Compound & Symmetry & System & Theory & Remark & Overall reaction energy per removed atom [eV] \\
\hline
HfF4(100) with one added HfF4 unit & - & reaction Hf* + 4 F* + 4 SiCl4(g) → HfCl4(g) + 4 SiFCl3(g) at the added Hf atom (originally bonded to 6 F), 1.52 nm² cell & RPBE//r²SCAN+rVV10 & r2SCAN+rVV10 missed its lab check on which materials etch & -1.07 \\
amorphous form of AlF3 & - & reaction Al* + 3 F* + HI(g) → Al vacancy + AlF2I(g) + HF(g) at a top Al atom (originally bonded to 5 F), 1.39 nm² surface cell & r²SCAN+rVV10 & this method missed its lab check on which materials etch; one site of one small amorphous model & 4.71 \\
fluorinated α-Al2O3(0001), with 15.3 F per nm² & - & reaction Al* + 3 F* + 3 HNMe2(g) → Al vacancy + Al(NMe2)3(g) + 3 HF(g) at a top Al atom (originally bonded to 3 O and 3 F), 1.37 nm² cell & r²SCAN+rVV10 & this method missed its lab check on which materials etch; the last uptake includes an O atom's return to its site & 8.03 \\
HfF4 (bulk) & C2/c & etch reaction HfF4(s) + iPrOH(g) → HfF3(OiPr)(g) + HF(g) & HSE06-D3(BJ)//r²SCAN+rVV10 & only r2SCAN+rVV10 has a lab check's verdict & 2.66 \\
adsorbate-free amorphous HfO2 & - & reaction Hf* + 4 CH3COOH(g) → Hf vacancy holding 4 H + Hf(CH3COO)4(g) at a top Hf atom (originally bonded to 5 O), 1.19 nm² surface cell & rev-vdW-DF2//r²SCAN+rVV10 & r2SCAN+rVV10 missed its lab check on which materials etch; one patch of a glass that a learned potential made & -3.19 \\
fluorinated bixbyite In2O3(111), F areal density 3.4 × 10¹⁴ cm⁻² & - & reaction In* + 3 F* + pyridine(g) → In vacancy + InF3(py)(g) (py = pyridine) at a top In atom (originally bonded to 3 O and 3 F), 1.78 nm² surface cell & rev-vdW-DF2//r²SCAN+rVV10 & not checked against measurements & 4.02 \\
fluorinated wurtzite ZnO(10-10), with 11.9 F per nm² & - & reaction Zn* + 2 F* + NMe3(g) → Zn vacancy + ZnF2(NMe3)(g) at a top Zn atom (originally bonded to 4 F and 1 O), 1.34 nm² cell & ωB97M-V//r²SCAN+rVV10 & not checked against measurements; the surface is metastable, as it has a lower form & 1.59 \\
fluorinated β-Ga2O3(010) with 11.6×10¹⁴ F/cm² & - & reaction Ga* + 3 F* + H2O(g) → Ga vacancy + GaF2(OH)(g) + HF(g) at a top Ga atom (originally bonded to 3 F and 2 O), 1.37 nm² surface cell & HSE06-D3(BJ)//r²SCAN+rVV10 & r2SCAN+rVV10 missed its lab check on which materials etch; the surface is metastable, as it has a lower form & 4.50 \\
(001) CuCl2 & - & reaction Cu* + 2 Cl* + 2 HI(g) → Cu vacancy + CuI2(g) + 2 HCl(g) at a top Cu atom (originally bonded to 4 Cl), 1.67 nm² surface cell & HSE06-D3(BJ)//r²SCAN+rVV10 & r2SCAN+rVV10 missed its lab check on which materials etch; a lower magnetic state may exist; its electronic state is in doubt & 2.86 \\
LaF3 (bulk) & P-3c1 & etch reaction LaF3(s) + HCl(g) → LaF2Cl(g) + HF(g) & ωB97M-V//r²SCAN+rVV10 & only r2SCAN+rVV10 has a lab check's verdict & 4.72 \\
(10-14) NiCl2 & - & reaction Ni* + 2 Cl* + Hdmae(g) → Ni vacancy + NiCl(dmae)(g) + HCl(g) (dmae = 2-dimethylaminoethoxide) at a top Ni atom (originally bonded to 5 Cl), 1.44 nm² surface cell & ωB97M-V//r²SCAN+rVV10 & r2SCAN+rVV10 missed its lab check on which materials etch & 3.17 \\
β-ZrF4(-111) & - & reaction Zr* + 4 F* + 4 Hhfac(g) → Zr vacancy + Zr(hfac)4(g) + 4 HF(g) at a top Zr atom (originally bonded to 6 F), 1.80 nm² cell & rev-vdW-DF2//r²SCAN+rVV10 & r2SCAN+rVV10 missed its lab check on which materials etch & 1.82 \\
(001) SnF4 & - & reaction Sn* + 4 F* + Hacac(g) → Sn vacancy + SnF3(acac)(g) + HF(g) at a top Sn atom (originally bonded to 6 F), 1.65 nm² surface cell & ωB97M-V//r²SCAN+rVV10 & r2SCAN+rVV10 missed its lab check on which materials etch & 3.78 \\
ScF3(100) at its fivefold site & - & reaction Sc* + 3 F* + 2 Hacac(g) → Sc vacancy + ScF(acac)2(g) + 2 HF(g) at a top Sc atom (originally bonded to 5 F), 1.62 nm² cell & rev-vdW-DF2//r²SCAN+rVV10 & r2SCAN+rVV10 missed its lab check on which materials etch; the vacancy's form may be peculiar to r2SCAN+rVV10 & 4.05 \\
fluorinated bixbyite Y2O3(111), F areal density 3.1 × 10¹⁴ cm⁻² & - & reaction Y* + 3 F* + 2 CH4(g) → Y vacancy + YF(CH3)2(g) + 2 HF(g) at a top Y atom (originally bonded to 3 O and 3 F), 1.94 nm² surface cell & r²SCAN+rVV10 & this method missed its lab check on which materials etch & 14.24 \\
HfO2 (bulk) & P21/c & etch reaction HfO2(s) + 4 Hhfac(g) → Hf(hfac)4(g) + 2 H2O(g) & RPBE//r²SCAN+rVV10 & only r2SCAN+rVV10 has a lab check's verdict & -0.11 \\